Relaxed structures from a DFT study of the reaction SiH2Cl* → SiHCl* + H* (decomposition of an adsorbed fragment; the group's H moves to a surface Si atom that is two bonds from its site) at the two atoms of one dimer (Si-SiH2Cl and Si-Cl) on otherwise clean Si(001)-2×1, strained by +1.5% in its plane

They can include metastable forms and reference structures, such as a clean host or a free molecule. Learned potentials proposed many of the starting structures, and made any amorphous part.

A slab (Cl2H34Si113), relaxed in r2SCAN+rVV10 with the first 64 atoms held:
149
Lattice="15.6054 0 0 0 15.6054 0 0 0 25" pbc="T T F"
H 1.951 0.807 6
H 5.852 0.807 6
H 9.753 0.807 6
H 13.655 0.807 6
H 1.951 3.094 6
H 5.852 3.094 6
H 9.753 3.094 6
H 13.655 3.094 6
H 1.951 4.708 6
H 5.852 4.708 6
H 9.753 4.708 6
H 13.655 4.708 6
H 1.951 6.996 6
H 5.852 6.996 6
H 9.753 6.996 6
H 13.655 6.996 6
H 1.951 8.61 6
H 5.852 8.61 6
H 9.753 8.61 6
H 13.655 8.61 6
H 1.951 10.897 6
H 5.852 10.897 6
H 9.753 10.897 6
H 13.655 10.897 6
H 1.951 12.511 6
H 5.852 12.511 6
H 9.753 12.511 6
H 13.655 12.511 6
H 1.951 14.798 6
H 5.852 14.798 6
H 9.753 14.798 6
H 13.655 14.798 6
Si 1.951 1.951 6.955
Si 5.852 1.951 6.955
Si 9.753 1.951 6.955
Si 13.655 1.951 6.955
Si 1.951 5.852 6.955
Si 5.852 5.852 6.955
Si 9.753 5.852 6.955
Si 13.655 5.852 6.955
Si 1.951 9.753 6.955
Si 5.852 9.753 6.955
Si 9.753 9.753 6.955
Si 13.655 9.753 6.955
Si 1.951 13.655 6.955
Si 5.852 13.655 6.955
Si 9.753 13.655 6.955
Si 13.655 13.655 6.955
Si 0 1.951 8.3
Si 3.901 1.951 8.3
Si 7.803 1.951 8.3
Si 11.704 1.951 8.3
Si 0 5.852 8.3
Si 3.901 5.852 8.3
Si 7.803 5.852 8.3
Si 11.704 5.852 8.3
Si 0 9.753 8.3
Si 3.901 9.753 8.3
Si 7.803 9.753 8.3
Si 11.704 9.753 8.3
Si 0 13.655 8.3
Si 3.901 13.655 8.3
Si 7.803 13.655 8.3
Si 11.704 13.655 8.3
Si 3.927 0.002 9.644
Si 0 3.898 9.639
Si 3.94 3.894 9.627
Si 7.767 3.898 9.631
Si 11.779 3.89 9.625
Si 3.902 7.809 9.637
Si 7.74 7.802 9.634
Si 11.75 7.815 9.627
Si 15.566 7.807 9.631
Si 3.951 11.7 9.648
Si 15.556 15.604 9.634
Si 7.751 0.011 9.657
Si 11.713 0.01 9.661
Si 7.777 11.7 9.658
Si 11.742 11.695 9.665
Si 15.586 11.703 9.653
Si 9.783 3.883 10.833
Si 9.751 7.844 10.837
Si 9.724 0.031 10.941
Si 1.98 3.915 10.901
Si 1.92 7.806 10.899
Si 1.974 11.689 10.901
Si 9.755 11.681 10.936
Si 1.929 15.601 10.876
Si 5.834 0.004 11.103
Si 5.846 3.887 11.06
Si 13.694 3.898 11.067
Si 5.811 7.819 11.063
Si 13.658 7.821 11.067
Si 5.87 11.691 11.105
Si 13.67 11.693 11.102
Si 13.639 15.593 11.081
Si 9.815 5.858 12.038
Si 1.948 1.944 12.176
Si 1.975 5.856 12.209
Si 1.952 9.751 12.215
Si 1.944 13.657 12.184
Si 9.732 13.657 12.228
Si 9.685 2.025 12.265
Si 9.728 9.714 12.259
Si 5.771 5.851 12.399
Si 13.752 5.858 12.427
Si 13.715 1.946 12.459
Si 5.83 1.961 12.502
Si 5.8 9.735 12.514
Si 13.669 9.743 12.507
Si 5.829 13.652 12.491
Si 13.671 13.652 12.494
Si 7.923 5.852 13.372
Si 11.665 5.906 13.56
Si 0.146 1.846 13.724
Si 11.66 1.945 13.709
Si 3.766 2.05 13.713
Si 3.768 5.838 13.725
Si 0.148 5.98 13.741
Si 0.121 9.623 13.747
Si 3.738 9.771 13.734
Si 11.579 9.765 13.724
Si 3.769 13.545 13.721
Si 11.595 13.555 13.723
Si 0.131 13.747 13.721
Si 7.888 13.745 13.73
Si 7.863 1.954 13.81
Si 7.851 9.624 13.788
Si 0.998 3.923 14.432
Si 10.769 3.954 14.426
Si 0.994 11.676 14.432
Si 2.898 15.599 14.447
Si 8.77 11.683 14.471
Si 10.636 15.574 14.451
Si 10.958 7.757 14.842
Si 8.444 4.07 14.851
Si 8.562 7.577 14.856
Si 3.124 7.799 14.909
Si 10.992 11.669 15.026
Si 8.431 0.021 15.094
Si 3.23 3.929 15.064
Si 3.219 11.676 15.088
Si 0.67 15.597 15.139
Si 0.69 7.801 15.189
H 6.333 5.838 16.232
Si 7.821 5.856 16.343
H 3.753 7.795 16.265
Cl 11.685 7.621 16.781
Cl 8.313 5.817 18.341

A slab (Cl2H34Si113), relaxed in r2SCAN+rVV10 with the first 64 atoms held:
149
Lattice="15.6054 0 0 0 15.6054 0 0 0 25" pbc="T T F"
H 1.951 0.807 6
H 5.852 0.807 6
H 9.753 0.807 6
H 13.655 0.807 6
H 1.951 3.094 6
H 5.852 3.094 6
H 9.753 3.094 6
H 13.655 3.094 6
H 1.951 4.708 6
H 5.852 4.708 6
H 9.753 4.708 6
H 13.655 4.708 6
H 1.951 6.996 6
H 5.852 6.996 6
H 9.753 6.996 6
H 13.655 6.996 6
H 1.951 8.61 6
H 5.852 8.61 6
H 9.753 8.61 6
H 13.655 8.61 6
H 1.951 10.897 6
H 5.852 10.897 6
H 9.753 10.897 6
H 13.655 10.897 6
H 1.951 12.511 6
H 5.852 12.511 6
H 9.753 12.511 6
H 13.655 12.511 6
H 1.951 14.798 6
H 5.852 14.798 6
H 9.753 14.798 6
H 13.655 14.798 6
Si 1.951 1.951 6.955
Si 5.852 1.951 6.955
Si 9.753 1.951 6.955
Si 13.655 1.951 6.955
Si 1.951 5.852 6.955
Si 5.852 5.852 6.955
Si 9.753 5.852 6.955
Si 13.655 5.852 6.955
Si 1.951 9.753 6.955
Si 5.852 9.753 6.955
Si 9.753 9.753 6.955
Si 13.655 9.753 6.955
Si 1.951 13.655 6.955
Si 5.852 13.655 6.955
Si 9.753 13.655 6.955
Si 13.655 13.655 6.955
Si 0 1.951 8.3
Si 3.901 1.951 8.3
Si 7.803 1.951 8.3
Si 11.704 1.951 8.3
Si 0 5.852 8.3
Si 3.901 5.852 8.3
Si 7.803 5.852 8.3
Si 11.704 5.852 8.3
Si 0 9.753 8.3
Si 3.901 9.753 8.3
Si 7.803 9.753 8.3
Si 11.704 9.753 8.3
Si 0 13.655 8.3
Si 3.901 13.655 8.3
Si 7.803 13.655 8.3
Si 11.704 13.655 8.3
Si 15.543 0 9.639
Si 3.948 3.895 9.631
Si 7.782 3.897 9.635
Si 11.772 3.889 9.625
Si 15.599 3.898 9.642
Si 3.916 7.81 9.631
Si 7.749 7.804 9.631
Si 11.743 7.816 9.623
Si 15.561 7.807 9.631
Si 3.925 0.003 9.652
Si 7.749 0.006 9.653
Si 11.703 0.008 9.663
Si 3.955 11.7 9.651
Si 7.781 11.701 9.653
Si 11.736 11.696 9.661
Si 15.582 11.704 9.652
Si 9.751 7.831 10.84
Si 1.919 -0.001 10.877
Si 9.71 0.027 10.938
Si 1.98 3.906 10.899
Si 9.792 3.872 10.852
Si 1.93 7.804 10.88
Si 1.971 11.699 10.9
Si 9.753 11.678 10.935
Si 5.837 0.01 11.11
Si 5.859 3.882 11.06
Si 13.687 3.889 11.067
Si 5.823 7.818 11.061
Si 13.651 7.816 11.064
Si 5.877 11.699 11.102
Si 13.664 11.707 11.094
Si 13.626 15.602 11.09
Si 9.842 5.855 12.044
Si 1.948 1.943 12.191
Si 1.998 5.864 12.194
Si 1.973 9.741 12.197
Si 9.731 9.708 12.249
Si 1.943 13.661 12.194
Si 9.736 13.654 12.215
Si 9.701 1.995 12.263
Si 5.819 5.847 12.395
Si 13.688 5.853 12.425
Si 5.861 1.967 12.518
Si 13.671 1.951 12.484
Si 5.837 9.742 12.503
Si 13.625 9.751 12.485
Si 5.849 13.656 12.497
Si 13.65 13.657 12.499
Si 7.965 5.848 13.381
Si 11.624 5.858 13.598
Si 0.124 1.835 13.728
Si 3.783 2.048 13.716
Si 11.606 2.011 13.717
Si 3.803 5.806 13.708
Si 0.119 5.891 13.678
Si 0.095 9.713 13.689
Si 3.769 9.801 13.715
Si 11.558 9.783 13.735
Si 3.781 13.561 13.719
Si 11.576 13.562 13.726
Si 7.907 13.749 13.739
Si 0.115 13.769 13.727
Si 7.901 1.98 13.827
Si 7.875 9.626 13.797
Si 1.039 3.876 14.435
Si 1.023 11.728 14.44
Si 2.899 0.003 14.454
Si 10.677 0 14.466
Si 8.796 11.689 14.48
Si 10.914 3.979 14.808
Si 0.838 7.801 14.848
Si 10.983 7.758 14.834
Si 8.527 4.09 14.864
Si 8.578 7.579 14.873
Si 3.242 7.799 14.874
Si 8.464 0.028 15.093
Si 3.258 3.923 15.084
Si 3.241 11.688 15.089
Si 11.017 11.681 15.073
Si 0.669 15.603 15.154
H 6.302 5.868 16.165
Si 7.787 5.845 16.33
H 3.719 7.798 16.288
Cl 11.741 7.654 16.769
Cl 8.185 5.839 18.354

A slab (Cl2H34Si113), relaxed in r2SCAN+rVV10 with the first 64 atoms held:
149
Lattice="15.6054 0 0 0 15.6054 0 0 0 25" pbc="T T F"
H 1.951 0.807 6
H 5.852 0.807 6
H 9.753 0.807 6
H 13.655 0.807 6
H 1.951 3.094 6
H 5.852 3.094 6
H 9.753 3.094 6
H 13.655 3.094 6
H 1.951 4.708 6
H 5.852 4.708 6
H 9.753 4.708 6
H 13.655 4.708 6
H 1.951 6.996 6
H 5.852 6.996 6
H 9.753 6.996 6
H 13.655 6.996 6
H 1.951 8.61 6
H 5.852 8.61 6
H 9.753 8.61 6
H 13.655 8.61 6
H 1.951 10.897 6
H 5.852 10.897 6
H 9.753 10.897 6
H 13.655 10.897 6
H 1.951 12.511 6
H 5.852 12.511 6
H 9.753 12.511 6
H 13.655 12.511 6
H 1.951 14.798 6
H 5.852 14.798 6
H 9.753 14.798 6
H 13.655 14.798 6
Si 1.951 1.951 6.955
Si 5.852 1.951 6.955
Si 9.753 1.951 6.955
Si 13.655 1.951 6.955
Si 1.951 5.852 6.955
Si 5.852 5.852 6.955
Si 9.753 5.852 6.955
Si 13.655 5.852 6.955
Si 1.951 9.753 6.955
Si 5.852 9.753 6.955
Si 9.753 9.753 6.955
Si 13.655 9.753 6.955
Si 1.951 13.655 6.955
Si 5.852 13.655 6.955
Si 9.753 13.655 6.955
Si 13.655 13.655 6.955
Si 0 1.951 8.3
Si 3.901 1.951 8.3
Si 7.803 1.951 8.3
Si 11.704 1.951 8.3
Si 0 5.852 8.3
Si 3.901 5.852 8.3
Si 7.803 5.852 8.3
Si 11.704 5.852 8.3
Si 0 9.753 8.3
Si 3.901 9.753 8.3
Si 7.803 9.753 8.3
Si 11.704 9.753 8.3
Si 0 13.655 8.3
Si 3.901 13.655 8.3
Si 7.803 13.655 8.3
Si 11.704 13.655 8.3
Si 3.959 0.002 9.64
Si 15.577 -0.001 9.649
Si 3.924 3.893 9.634
Si 7.762 3.897 9.64
Si 11.752 3.89 9.62
Si 15.569 3.898 9.626
Si 3.943 7.81 9.618
Si 7.771 7.805 9.625
Si 11.764 7.815 9.634
Si 15.591 7.806 9.64
Si 15.551 11.703 9.636
Si 7.78 0.006 9.652
Si 11.718 0.008 9.678
Si 3.933 11.701 9.657
Si 7.767 11.702 9.665
Si 11.715 11.696 9.658
Si 1.934 3.9 10.88
Si 9.773 3.873 10.853
Si 1.981 7.806 10.88
Si 9.771 7.849 10.852
Si 1.923 11.704 10.88
Si 9.741 11.688 10.949
Si 1.976 15.601 10.88
Si 9.732 0.017 10.974
Si 5.847 7.824 11.041
Si 5.869 0 11.095
Si 5.829 3.878 11.072
Si 13.661 3.893 11.054
Si 13.684 7.818 11.077
Si 5.848 11.7 11.118
Si 13.638 11.699 11.079
Si 13.66 15.595 11.099
Si 9.826 5.858 12.039
Si 1.953 1.948 12.183
Si 1.969 5.853 12.181
Si 1.944 9.755 12.19
Si 1.948 13.653 12.19
Si 9.694 2.012 12.29
Si 9.715 9.723 12.258
Si 9.72 13.645 12.265
Si 13.724 5.844 12.426
Si 5.809 5.864 12.381
Si 5.849 1.947 12.51
Si 13.695 1.96 12.468
Si 5.851 9.726 12.503
Si 13.65 9.759 12.489
Si 13.659 13.637 12.492
Si 5.856 13.665 12.506
Si 7.946 5.865 13.381
Si 11.65 5.888 13.575
Si 3.776 1.841 13.714
Si 11.651 1.948 13.729
Si 0.136 2.06 13.719
Si 0.144 5.749 13.707
Si 3.802 5.96 13.708
Si 3.778 9.645 13.713
Si 11.576 9.771 13.706
Si 0.112 9.86 13.72
Si 0.118 13.543 13.719
Si 11.604 13.544 13.734
Si 3.78 13.757 13.715
Si 7.873 1.952 13.825
Si 7.887 9.686 13.795
Si 7.904 13.68 13.755
Si 2.917 3.906 14.43
Si 1.003 7.809 14.435
Si 2.908 11.7 14.442
Si 0.99 15.599 14.44
Si 10.802 3.948 14.515
Si 10.692 15.566 14.509
Si 10.96 7.764 14.828
Si 8.463 4.078 14.853
Si 8.555 7.609 14.853
Si 8.524 11.687 14.927
Si 8.457 0 15.042
Si 10.931 11.661 14.961
Si 0.691 3.91 15.135
Si 3.232 7.8 15.131
Si 0.68 11.7 15.138
Si 3.213 15.602 15.125
H 6.333 5.86 16.201
Si 7.822 5.87 16.328
H 7.999 11.696 16.323
Cl 11.701 7.652 16.769
Cl 8.277 5.843 18.339

A slab (Cl2H34Si113), relaxed in r2SCAN+rVV10 with the first 64 atoms held:
149
Lattice="15.6054 0 0 0 15.6054 0 0 0 25" pbc="T T F"
H 1.951 0.807 6
H 5.852 0.807 6
H 9.753 0.807 6
H 13.655 0.807 6
H 1.951 3.094 6
H 5.852 3.094 6
H 9.753 3.094 6
H 13.655 3.094 6
H 1.951 4.708 6
H 5.852 4.708 6
H 9.753 4.708 6
H 13.655 4.708 6
H 1.951 6.996 6
H 5.852 6.996 6
H 9.753 6.996 6
H 13.655 6.996 6
H 1.951 8.61 6
H 5.852 8.61 6
H 9.753 8.61 6
H 13.655 8.61 6
H 1.951 10.897 6
H 5.852 10.897 6
H 9.753 10.897 6
H 13.655 10.897 6
H 1.951 12.511 6
H 5.852 12.511 6
H 9.753 12.511 6
H 13.655 12.511 6
H 1.951 14.798 6
H 5.852 14.798 6
H 9.753 14.798 6
H 13.655 14.798 6
Si 1.951 1.951 6.955
Si 5.852 1.951 6.955
Si 9.753 1.951 6.955
Si 13.655 1.951 6.955
Si 1.951 5.852 6.955
Si 5.852 5.852 6.955
Si 9.753 5.852 6.955
Si 13.655 5.852 6.955
Si 1.951 9.753 6.955
Si 5.852 9.753 6.955
Si 9.753 9.753 6.955
Si 13.655 9.753 6.955
Si 1.951 13.655 6.955
Si 5.852 13.655 6.955
Si 9.753 13.655 6.955
Si 13.655 13.655 6.955
Si 0 1.951 8.3
Si 3.901 1.951 8.3
Si 7.803 1.951 8.3
Si 11.704 1.951 8.3
Si 0 5.852 8.3
Si 3.901 5.852 8.3
Si 7.803 5.852 8.3
Si 11.704 5.852 8.3
Si 0 9.753 8.3
Si 3.901 9.753 8.3
Si 7.803 9.753 8.3
Si 11.704 9.753 8.3
Si 0 13.655 8.3
Si 3.901 13.655 8.3
Si 7.803 13.655 8.3
Si 11.704 13.655 8.3
Si 3.957 0.003 9.641
Si 3.925 3.893 9.637
Si 7.766 3.898 9.643
Si 11.754 3.891 9.619
Si 15.565 3.899 9.628
Si 3.945 7.81 9.619
Si 7.775 7.807 9.63
Si 11.764 7.816 9.634
Si 15.589 7.806 9.642
Si 15.55 11.703 9.634
Si 7.774 0.003 9.653
Si 11.717 0.007 9.675
Si 15.574 0.001 9.651
Si 3.93 11.702 9.656
Si 7.759 11.7 9.657
Si 11.715 11.694 9.653
Si 1.974 0 10.88
Si 1.932 3.901 10.878
Si 9.778 3.875 10.854
Si 1.98 7.805 10.879
Si 9.775 7.837 10.857
Si 1.921 11.705 10.879
Si 9.733 11.676 10.929
Si 9.727 0.017 10.961
Si 5.849 7.82 11.044
Si 5.867 0.008 11.098
Si 13.655 0.002 11.1
Si 5.832 3.88 11.075
Si 13.659 3.898 11.06
Si 13.68 7.811 11.082
Si 5.845 11.7 11.115
Si 13.637 11.699 11.077
Si 9.845 5.854 12.052
Si 1.95 1.952 12.187
Si 1.969 5.853 12.183
Si 1.942 9.755 12.188
Si 9.711 13.635 12.226
Si 1.946 13.655 12.188
Si 9.702 1.999 12.272
Si 9.708 9.72 12.253
Si 13.703 5.844 12.446
Si 5.822 5.862 12.39
Si 5.858 1.955 12.52
Si 13.668 1.968 12.482
Si 5.845 9.726 12.499
Si 13.655 9.758 12.485
Si 13.661 13.642 12.481
Si 5.85 13.667 12.499
Si 7.963 5.858 13.385
Si 11.627 5.853 13.607
Si 3.779 1.845 13.715
Si 11.607 2.022 13.723
Si 0.123 2.064 13.718
Si 0.138 5.748 13.705
Si 3.806 5.957 13.708
Si 3.775 9.643 13.712
Si 11.578 9.74 13.702
Si 0.113 9.858 13.721
Si 0.116 13.547 13.718
Si 11.592 13.597 13.703
Si 7.906 13.682 13.741
Si 3.778 13.761 13.715
Si 7.895 1.989 13.83
Si 7.88 9.674 13.794
Si 0.987 0.001 14.44
Si 2.916 3.906 14.436
Si 1.001 7.804 14.439
Si 2.907 11.702 14.44
Si 10.673 0.011 14.468
Si 10.905 3.982 14.816
Si 10.955 7.749 14.833
Si 8.518 4.1 14.871
Si 8.548 7.606 14.865
Si 8.478 11.687 14.923
Si 10.879 11.672 14.856
Si 8.461 0.007 15.029
Si 3.212 0 15.129
Si 0.688 3.911 15.133
Si 3.231 7.798 15.13
Si 0.68 11.703 15.134
H 6.295 5.878 16.173
Si 7.781 5.864 16.328
H 8.009 11.706 16.338
Cl 11.701 7.69 16.775
Cl 8.191 5.864 18.35

A slab (Cl2H34Si113), relaxed in r2SCAN+rVV10 with the first 64 atoms held:
149
Lattice="15.6054 0 0 0 15.6054 0 0 0 25" pbc="T T F"
H 1.951 0.807 6
H 5.852 0.807 6
H 9.753 0.807 6
H 13.655 0.807 6
H 1.951 3.094 6
H 5.852 3.094 6
H 9.753 3.094 6
H 13.655 3.094 6
H 1.951 4.708 6
H 5.852 4.708 6
H 9.753 4.708 6
H 13.655 4.708 6
H 1.951 6.996 6
H 5.852 6.996 6
H 9.753 6.996 6
H 13.655 6.996 6
H 1.951 8.61 6
H 5.852 8.61 6
H 9.753 8.61 6
H 13.655 8.61 6
H 1.951 10.897 6
H 5.852 10.897 6
H 9.753 10.897 6
H 13.655 10.897 6
H 1.951 12.511 6
H 5.852 12.511 6
H 9.753 12.511 6
H 13.655 12.511 6
H 1.951 14.798 6
H 5.852 14.798 6
H 9.753 14.798 6
H 13.655 14.798 6
Si 1.951 1.951 6.955
Si 5.852 1.951 6.955
Si 9.753 1.951 6.955
Si 13.655 1.951 6.955
Si 1.951 5.852 6.955
Si 5.852 5.852 6.955
Si 9.753 5.852 6.955
Si 13.655 5.852 6.955
Si 1.951 9.753 6.955
Si 5.852 9.753 6.955
Si 9.753 9.753 6.955
Si 13.655 9.753 6.955
Si 1.951 13.655 6.955
Si 5.852 13.655 6.955
Si 9.753 13.655 6.955
Si 13.655 13.655 6.955
Si 0 1.951 8.3
Si 3.901 1.951 8.3
Si 7.803 1.951 8.3
Si 11.704 1.951 8.3
Si 0 5.852 8.3
Si 3.901 5.852 8.3
Si 7.803 5.852 8.3
Si 11.704 5.852 8.3
Si 0 9.753 8.3
Si 3.901 9.753 8.3
Si 7.803 9.753 8.3
Si 11.704 9.753 8.3
Si 0 13.655 8.3
Si 3.901 13.655 8.3
Si 7.803 13.655 8.3
Si 11.704 13.655 8.3
Si 3.965 0.003 9.646
Si 15.58 0.001 9.65
Si 3.914 3.894 9.636
Si 7.749 3.9 9.634
Si 11.745 3.888 9.623
Si 15.556 3.897 9.631
Si 3.954 7.811 9.627
Si 7.779 7.807 9.632
Si 11.777 7.814 9.624
Si 15.597 7.806 9.638
Si 15.541 11.705 9.637
Si 7.786 0.003 9.656
Si 11.739 0.009 9.664
Si 3.924 11.701 9.655
Si 7.747 11.698 9.657
Si 11.7 11.696 9.661
Si 9.753 3.871 10.841
Si 9.79 7.828 10.838
Si 1.98 0.002 10.881
Si 9.756 0.024 10.941
Si 1.922 3.901 10.88
Si 1.985 7.807 10.88
Si 1.915 11.707 10.878
Si 9.71 11.67 10.941
Si 5.882 0.006 11.107
Si 13.667 0.006 11.102
Si 5.821 3.888 11.068
Si 13.648 3.888 11.069
Si 5.861 7.822 11.064
Si 13.689 7.808 11.073
Si 5.835 11.692 11.117
Si 13.623 11.708 11.085
Si 9.842 5.852 12.032
Si 1.946 1.952 12.19
Si 1.965 5.855 12.184
Si 1.941 9.759 12.187
Si 9.735 13.649 12.219
Si 1.945 13.657 12.188
Si 9.737 1.994 12.256
Si 9.695 9.697 12.255
Si 13.699 5.845 12.439
Si 5.825 5.857 12.406
Si 5.847 1.966 12.512
Si 13.644 1.959 12.502
Si 5.856 9.732 12.529
Si 13.662 9.755 12.475
Si 5.845 13.655 12.504
Si 13.649 13.653 12.494
Si 7.98 5.86 13.388
Si 11.619 5.835 13.587
Si 3.773 1.848 13.722
Si 11.566 1.938 13.738
Si 0.114 2.064 13.719
Si 0.131 5.744 13.701
Si 3.798 5.96 13.711
Si 3.768 9.647 13.718
Si 11.593 9.69 13.702
Si 0.112 9.867 13.718
Si 0.114 13.553 13.718
Si 7.907 13.557 13.743
Si 11.58 13.743 13.73
Si 3.772 13.761 13.723
Si 7.886 2.079 13.815
Si 7.904 9.717 13.837
Si 0.992 0.006 14.442
Si 2.908 3.91 14.441
Si 0.987 7.806 14.425
Si 2.893 11.704 14.446
Si 8.797 0.01 14.484
Si 10.668 11.703 14.462
Si 10.931 7.713 14.831
Si 10.998 3.955 14.858
Si 8.599 4.14 14.88
Si 8.525 7.599 14.88
Si 3.219 0.002 15.144
Si 11.017 0.027 15.054
Si 0.679 3.91 15.138
Si 3.206 7.8 15.124
Si 0.664 11.709 15.143
Si 8.461 11.673 15.099
H 11.517 4.038 16.255
Si 7.98 5.846 16.468
Cl 5.919 5.793 16.724
Cl 11.695 7.649 16.77
H 8.557 5.858 17.84

A slab (Cl2H34Si113), relaxed in r2SCAN+rVV10 with the first 64 atoms held:
149
Lattice="15.6054 0 0 0 15.6054 0 0 0 25" pbc="T T F"
H 1.951 0.807 6
H 5.852 0.807 6
H 9.753 0.807 6
H 13.655 0.807 6
H 1.951 3.094 6
H 5.852 3.094 6
H 9.753 3.094 6
H 13.655 3.094 6
H 1.951 4.708 6
H 5.852 4.708 6
H 9.753 4.708 6
H 13.655 4.708 6
H 1.951 6.996 6
H 5.852 6.996 6
H 9.753 6.996 6
H 13.655 6.996 6
H 1.951 8.61 6
H 5.852 8.61 6
H 9.753 8.61 6
H 13.655 8.61 6
H 1.951 10.897 6
H 5.852 10.897 6
H 9.753 10.897 6
H 13.655 10.897 6
H 1.951 12.511 6
H 5.852 12.511 6
H 9.753 12.511 6
H 13.655 12.511 6
H 1.951 14.798 6
H 5.852 14.798 6
H 9.753 14.798 6
H 13.655 14.798 6
Si 1.951 1.951 6.955
Si 5.852 1.951 6.955
Si 9.753 1.951 6.955
Si 13.655 1.951 6.955
Si 1.951 5.852 6.955
Si 5.852 5.852 6.955
Si 9.753 5.852 6.955
Si 13.655 5.852 6.955
Si 1.951 9.753 6.955
Si 5.852 9.753 6.955
Si 9.753 9.753 6.955
Si 13.655 9.753 6.955
Si 1.951 13.655 6.955
Si 5.852 13.655 6.955
Si 9.753 13.655 6.955
Si 13.655 13.655 6.955
Si 0 1.951 8.3
Si 3.901 1.951 8.3
Si 7.803 1.951 8.3
Si 11.704 1.951 8.3
Si 0 5.852 8.3
Si 3.901 5.852 8.3
Si 7.803 5.852 8.3
Si 11.704 5.852 8.3
Si 0 9.753 8.3
Si 3.901 9.753 8.3
Si 7.803 9.753 8.3
Si 11.704 9.753 8.3
Si 0 13.655 8.3
Si 3.901 13.655 8.3
Si 7.803 13.655 8.3
Si 11.704 13.655 8.3
Si 3.955 0.001 9.647
Si 15.584 0 9.649
Si 3.911 3.896 9.636
Si 7.761 3.897 9.633
Si 11.748 3.887 9.622
Si 15.574 3.898 9.642
Si 3.936 7.811 9.625
Si 7.774 7.806 9.624
Si 11.77 7.813 9.621
Si 15.588 7.806 9.631
Si 15.558 11.703 9.649
Si 7.786 0.007 9.659
Si 11.735 0.01 9.666
Si 3.921 11.699 9.657
Si 7.754 11.701 9.651
Si 11.703 11.698 9.658
Si 9.783 7.838 10.834
Si 1.938 3.899 10.919
Si 9.764 3.877 10.853
Si 1.964 7.805 10.883
Si 1.929 11.706 10.917
Si 9.715 11.676 10.937
Si 1.973 15.602 10.895
Si 9.757 0.024 10.954
Si 5.827 3.876 11.048
Si 5.85 7.828 11.043
Si 5.876 -0.001 11.1
Si 13.65 3.879 11.062
Si 13.683 7.81 11.064
Si 5.842 11.703 11.098
Si 13.625 11.711 11.077
Si 13.668 15.601 11.094
Si 9.84 5.861 12.034
Si 1.952 1.941 12.206
Si 1.958 5.875 12.199
Si 1.934 9.734 12.2
Si 9.697 9.705 12.243
Si 9.725 13.65 12.223
Si 1.947 13.662 12.21
Si 9.724 2.01 12.279
Si 13.699 5.842 12.414
Si 5.834 5.853 12.356
Si 13.662 1.949 12.487
Si 5.832 1.959 12.496
Si 5.879 9.745 12.492
Si 13.647 9.756 12.457
Si 5.842 13.652 12.499
Si 13.648 13.65 12.487
Si 7.96 5.872 13.372
Si 11.639 5.862 13.576
Si 3.781 1.829 13.726
Si 11.606 1.898 13.741
Si 0.117 2.035 13.713
Si 0.108 5.747 13.691
Si 3.833 5.871 13.665
Si 3.804 9.736 13.672
Si 11.589 9.696 13.691
Si 0.086 9.851 13.701
Si 7.896 13.547 13.743
Si 0.103 13.568 13.716
Si 11.579 13.723 13.717
Si 3.781 13.772 13.73
Si 7.856 2.061 13.8
Si 7.906 9.729 13.814
Si 2.9 3.867 14.408
Si 2.874 11.743 14.414
Si 0.997 15.602 14.426
Si 0.781 7.799 14.514
Si 10.652 11.699 14.45
Si 8.756 15.603 14.484
Si 10.908 3.935 14.636
Si 10.926 7.727 14.834
Si 8.553 4.12 14.855
Si 8.523 7.62 14.853
Si 3.132 7.8 14.854
Si 10.989 0.003 15.034
Si 0.682 3.899 15.1
Si 0.657 11.705 15.105
Si 8.444 11.667 15.119
Si 3.22 -0.001 15.159
H 6.315 5.829 16.16
Si 7.801 5.864 16.322
H 3.529 7.795 16.289
Cl 11.677 7.667 16.772
Cl 8.197 5.855 18.346
